Simulation summary

HSE06@PBE run on HP3-silicon disulfide finished: calculated minimum vertical band gap = 4.429 eV
PBE+D3 run on KCaCO3F(11-20) (P-6m2, hexagonal), slab thickness = 12.7 Å finished: calculated minimum vertical band gap = 4.057 eV